Simulation summary

formula & space group & system & theory & cell volume per atom [Å^3/atom] \\
\hline
ZrTiO4 & P2/c & - & DFT-PBEsol & 12.7 \\
Sn4GeSi7 & Cm & +2% uniaxial strain along [010] & PET-OMat-S (machine-learned potential) & 25.7 \\